{"compound": "Cu₂HgPbS₂Se₂", "space_group": "No. 42", "method": "HLE17", "density of states N(E) averaged over approximately E_F ± 0.2 eV [states/eV per atom]": 0.242}